{"formula": "Co₄Ga₃Al", "sg": "P4/mmm", "case": "(1 0 0) facet, terminated by Ga₃Al over 4 Co", "xc": "r2SCAN", "electron work function [eV]": 3.91}
{"formula": "Nb₉Ni₄Ge", "sg": "I4/mcm", "case": "(1 0 0) facet, terminated by half a plane of Ni over Nb", "xc": "r2SCAN", "electron work function [eV]": 3.52}
{"formula": "Sr₆GaN₅", "sg": "P6₃/mcm", "case": "(0001) facet, terminated by half a plane of Sr over GaN₃", "xc": "r2SCAN", "remark": "The ionisation energy lies outside the usual range, so it may be wrong", "electron work function [eV]": 1.44}
{"formula": "YPd₂Ga₃", "sg": "P6/mmm", "case": "(101̄1) facet, terminated by YGa₂ over Pd", "xc": "r2SCAN", "electron work function [eV]": 3.86}
{"formula": "KEuCu₂Te₄", "sg": "P4mm", "case": "(1 0 1) facet, terminated by Cu over Te", "xc": "r²SCAN+rVV10", "electron work function [eV]": 5.00}
{"formula": "YMgZn", "sg": "P-62m", "case": "(10-10) surface, ending in Mg over Zn", "xc": "r2SCAN", "electron work function [eV]": 3.66}
{"formula": "Y₅PdAl₄", "sg": "P4/mmm", "case": "(1 0 5) facet, terminated by Y₅PdAl₄ over Y₅PdAl₄", "xc": "r2SCAN", "electron work function [eV]": 3.37}
{"formula": "MgNi₂Sn₂", "sg": "Pmmn", "case": "(0 0 1) facet, terminated by half a plane of Ni over Sn", "xc": "r2SCAN", "electron work function [eV]": 4.47}
{"formula": "YCu2Si2", "sg": "I4/mmm", "case": "(001) surface, ending in half a plane of Y over Si", "xc": "r2SCAN", "electron work function [eV]": 3.14}
{"formula": "SrN₂", "sg": "I4/mmm", "case": "(1 0 1) facet, terminated by Sr over N", "xc": "r2SCAN", "electron work function [eV]": 3.34}
{"formula": "Ti4ZnGa3", "sg": "Fmmm", "case": "(001) surface, ending in ZnGa over 2 Ti", "xc": "r2SCAN", "electron work function [eV]": 4.44}
{"formula": "MoCoP", "sg": "Pnma", "case": "(0 0 1) facet, terminated by Mo over P", "xc": "r2SCAN", "electron work function [eV]": 4.15}